Computed values

According to GGA-PBEsol, 5-atom manganese cluster on the (0001) surface of titanium (lowest-energy flat-lying configuration) (remark: the program warned about an electronic state; the slab's magnetism may be an artefact) has a shortest Mn-Mn bond length in the cluster of 2.42 Å, a minimum distance to surface Ti atoms of 2.33 Å, a cluster net spin magnetic moment from Hirshfeld analysis of 0.0 Bohr magnetons and an adhesion energy relative to the free cluster frozen in its supported geometry (positive = bound) of 13.54 eV.